Computed values

r²SCAN+U, with PBEsol+U's ε∞ predicts that Ba8O22V7 [R-3m] has an ω_max(Γ) with LO–TO splitting of 930 1/cm.
Boltzmann equation in PET-MAD, on a structure that the potential relaxed and DFT didn't predicts that MgTe [F-43m] (temperature: 300) has a coherence fraction κC/κL at 300 K (MLIP, BTE) of 1.06 %, a MLIP-BTE ratio of four-phonon to total scattering for heat-conducting modes at T = 300 K of 19.1 %, a phonon mean free path at 50% cumulative lattice thermal conductivity at 300 K (BTE, machine-learning potential) of 200.3 nm, a κ_lat (a axis, 300 K, MLIP-BTE) of 17.26 W/(m·K), a κL along b at 300 K (BTE, MLIP) of 17.26 W/(m·K) and a κL,c(300 K) from MLIP + phonon BTE of 17.26 W/(m·K).
strained cells' levels (r²SCAN, without spin-orbit coupling) predicts that CdNa2S4Sn [I-4] has a deformation potential Ξ of the conduction band of 1.5 eV.
PBEsol gives Fe3Ni12Zn [P4/mmm] a mean spin polarization of the phonon-limited electrical conductivity of 88 %, a maximum spin polarization of the phonon-limited current over all directions of 88 %, an abs(mean current spin polarization), e–ph scattering only of 88 % and an electron-phonon resistivity at 300 K along the direction of highest conductivity of 3.40 μΩ·cm.
r2SCAN predicts that AlCrPt6 [P4/mmm] has a shear modulus G of 90 GPa and a Young's modulus E of 239 GPa.
r²SCAN+rVV10 gives Cd3ZnTe4 [P-43m] a ρ_calc of 5.75 g/cm³, an energy relative to competing phases of 7 meV/atom and a cohesive energy of 2.46 eV/atom.
r2SCAN predicts that Ba3Tm4O9 [R32] (remark: 4f levels left out) has a computed smallest direct gap of 3.89 eV.
anisotropic Eliashberg theory in r²SCAN predicts that BNZr3 [Cmcm] has a superconducting transition temperature from anisotropic Eliashberg theory in r2SCAN, including any correction for spin-orbit coupling of 2.0 K.
r²SCAN+rVV10 gives the Au2InMg7(1 0 3) surface [I4/mmm] a surface energy per unit area of 0.9 J/m2.
perturbation theory (r²SCAN) predicts that Ba3O9W2 [R-3c] (temperature: 900, bands: hse06, carriers: electrons, doping: 19) has an ε∞ used in AMSET of 3.9.
r2SCAN gives the CdIn5O8(2 1 1) surface [F-43m] a surface energy per unit area of 1.0 J/m2.
HSE06 predicts that F7HfPr [P21] (remark: 4f levels left out) has a computed Eg of 9.1 eV.
r²SCAN+rVV10 predicts that the Cu2RhZr(1 1 6) surface [I4/mmm] has a vacuum work function of 4.1 eV.
r2SCAN gives CoSc2Zr [Pnma] an atomic volume of 20 Å³/atom.
r2SCAN predicts that Fe4Ni [R-3m] has a largest atom-resolved magnetic moment of 2.98 μB, a magnetisation μ0M of 2.42 T, an absolute spin polarisation at the Fermi level of 55 % and an E(lowest non-FM order) − E(FM) of 138 meV per magnetic atom. When Fe0.8Ni0.2 (alloy) is measured, the saturation moment per atom is 2.22 μB.
PBEsol gives the Ge2Zr(1 3 0) surface [Cmcm] a vacuum work function of 4.1 eV.
an optimally tuned hybrid (PBE-based, with a spin-orbit correction) gives Cd3SeTe2 [Cc] a computed band gap indirectness (E_dir − Eg) from the optimally tuned hybrid of 0.00 eV.
r²SCAN+rVV10 gives AsAuS [Pca21] a magnetic moment of 0.0 Bohr magnetons per atom.
Boltzmann equation in r²SCAN+rVV10 predicts that GeHfTe4 [Cmc21] (remark: relaxed again to a volume 9% larger than its try's) has a relative coherence contribution to the lattice thermal conductivity at 300 K (BTE, r2SCAN) of 1.48 %, a ratio of maximum to minimum directional lattice thermal conductivity at 300 K from the Boltzmann transport equation with the r2SCAN functional of 6.65, a lattice thermal conductivity along the least conductive direction at 300 K (BTE, r2SCAN) of 0.96 W/(m·K), an average frequency-normalised phonon linewidth at 300 K (Boltzmann transport, r2SCAN) of 1.24 % and a lattice thermal conductivity (κxx + κyy + κzz)/3 at 300 K (r2SCAN, BTE) of 3.27 W/(m·K).
revTPSS predicts that CuRu4Ta3 [Pmmm] has a ρ_calc of 14.18 g/cm³ and a density of states at the Fermi level of 0.36 per eV per atom.
r2SCAN gives the Al3BaSi(1 1 0) surface [I4mm] a vacuum work function of 3.4 eV.
HSE06 gives HgMg2S4Zn [I-42m] (temperature: 300) a highest principal lattice thermal conductivity at 300 K from the Peierls–Boltzmann equation with the HSE06 hybrid functional of 5.57 W/(m·K), an average lattice thermal conductivity without isotope scattering at 300 K from the Boltzmann transport equation using HSE06 of 5.06 W/(m·K), a relative weight of the four-phonon channel in the scattering of phonons that carry heat, from HSE06-based Boltzmann transport at 300 K of 20.7 %, a phonon mean free path at 50% cumulative lattice thermal conductivity at 300 K (BTE, HSE06) of 92.4 nm, a HSE06 lattice thermal conductivity in the a direction at 300 K from the phonon BTE of 5.57 W/(m·K) and a BTE-calculated LTC along the b axis at 300 K using HSE06 of 5.57 W/(m·K).
r2SCAN gives AgCu4Sr [Cmmm] a formation energy from the elements of -0.1 eV/atom.
r²SCAN's bands fitted to HSE06's (with spin-orbit coupling) gives Li2Se3Si [Cmc21] a bandgap of the input band structure (HSE06 with SOC) of 3.22 eV.
r2SCAN predicts that Y2SiTe [I41/amd] (temperature: 300, grain: 50) has a 4-phonon to total scattering rate ratio for heat-carrying modes (phonon BTE, r2SCAN, 300 K) of 10.2 %, a Λ at κ_cum/κL = 0.5 (r2SCAN phonon BTE, 300 K) of 41.6 nm and a r2SCAN lattice thermal conductivity for 50 nm grains normalized to the bulk value at 300 K of 52.2 %.
r²SCAN+U predicts that CaCo2O4 [Pmmn] has an atomic volume of 11 Å³/atom.
r²SCANh gives CuGaTeS [Cc] a computed smallest direct gap of 1.60 eV, a computed Eg^SOC of 1.56 eV, a ρ_calc of 5.39 g/cm³ and an energy relative to competing phases of 41 meV/atom.
r2SCAN gives the (13-1) surface of Mo3Al2Si4 [C2] a surface energy per unit area of 2.1 J/m2.
r2SCAN predicts that the (110) surface of La4Ni3O10 [I4/mmm] has a surface energy per unit area of 1.2 J/m2.
r2SCAN predicts that LaCoSb2 [P4/nmm] has a width of the energy window where the principal components of Re ε differ in sign of 0.00 eV, a C* value in CIELAB colour space of 3, a lightness index L* of 73.2, a CIELAB a* of 0.00, a b* value of 3 and a lowest plasma energy Ep over electric-field directions of 1.19 eV.
r²SCAN+rVV10 predicts that InSbSe3 [P21/m] has a formation energy from the elements of -0.5 eV/atom.
r2SCAN predicts that AuCa3Ge3 [Pmmn] has a magnetic moment of 0.0 Bohr magnetons per atom.